DFT results

At the r²SCAN+rVV10 level, initially bare anatase TiO2(001), after adsorbing 10.9 HBr per nm² (1.28 nm² cell) (remark: a lower structure may exist; a rebuilt layer, which a real surface needn't reach; from a provisional projection; the starting surface has a lower form) shows a mean Br-Ti ICOHP (added Br bonded to 1 Ti) of -3.74 eV and a mean Br-Ti bond order ICOBI (added Br bonded to 1 Ti) of 0.86.